Computed values

| Compound | System | Method | Remark | Result |
|---|---|---|---|---|
| P replacing one Si atom near the interface of the Al₂O₃/Si(001) stack after H addition | 3.2 Å into the silicon from its upper (001) interface with Al₂O₃ (interface 1) | r²SCAN | one site in one model; one charge is only metastable; the passivant doesn't stay bonded at the defect; the same calculation in HSE06 missed its lab check | (+2/+1) charge transition level above the Si VBM -0.10 eV; (+2/0) charge transition level above the Si VBM -0.12 eV; (+1/0) charge transition level above the Si VBM -0.13 eV |
| O vacancy near the interface of HfO2/SiO2 on Si(001) (model 2) | d = 1.1 Å on the amorphous HfO₂ side of interface 3 (second SiO₂/HfO₂ interface), bonded to 2 Hf and 1 Si | HISS | one site in one model; one charge is only metastable; the same calculation in HSE06 missed its lab check | (+1/0) charge transition level above the Si VBM -0.10 eV |
| an O vacancy near the interface of SiO2 on Si(111) | 2.4 Å into the amorphous SiO2 from interface 1, at a site bonded to 2 Si | TASK | one site in one model; one charge is only metastable; the carrier is trapped on other atoms nearby; its rebonding leaves an atom further out short of a bond; the same calculation in HSE06 missed its lab check | (+2/+1) charge transition level above the Si VBM -0.27 eV; (+1/0) charge transition level above the Si VBM -1.65 eV |
| Pt-for-Si substitution near the Si₃N₄/Si(001) interface | 3.9 Å from interface 1 on the Si side | r²SCAN | one site in one model; one charge is only metastable | (+2/+1) charge transition level above the Si VBM -0.52 eV; (+1/0) charge transition level above the Si VBM -0.06 eV; (-1/-2) charge transition level above the Si VBM 1.12 eV |
| an O vacancy near the interface of Hf0.5Zr0.5O2/SiO2 on Si(001) | 2.1 Å into the amorphous SiO2 from interface 2, the first interface of SiO2 with Hf0.5Zr0.5O2, at a site bonded to 2 Si | HISS | one site in one model; one charge is only metastable; includes a wider rearrangement of the stack; not converged with the cell's size; the same calculation in HSE06 missed its lab check | (+1/0) charge transition level above the Si VBM -0.35 eV |
| a Si vacancy near the interface of Si2N2O on Si(001) | 3.5 Å into the Si from interface 2, at a site bonded to 4 Si | r²SCAN | one site in one model; a nearby site is lower; a lower state of another sort isn't counted; includes a wider rearrangement of the stack; its rebonding leaves an atom further out short of a bond; not converged with the cell's size; the same calculation in HSE06 missed its lab check | (+1/0) charge transition level above the Si VBM 0.33 eV |
| P on Si's site with added H near the interface of Si4O5N2 on Si(001) | 3.5 Å into the Si from interface 1 | r²SCAN | one site in one model; a metastable level in HSE06; its depth differs with its charge; the same calculation in HSE06 missed its lab check | (+2/+1) charge transition level above the Si VBM 0.44 eV |
| H_i near the interfaces of the ZrO₂/SiO₂/Si(001) stack | in amorphous ZrO₂, 1.0 Å away from interface 3, the second interface between SiO₂ and ZrO₂, in charge state +1 bonded to 1 O, in charge state -1 to 2 Zr | r²SCAN | one site in one model; one charge is only metastable; the H stays a proton, with its electrons on the stack's own atoms; not converged with the cell's size; its depth differs with its charge; the same calculation in HSE06 missed its lab check | (0/-1) charge transition level above the Si VBM -1.30 eV |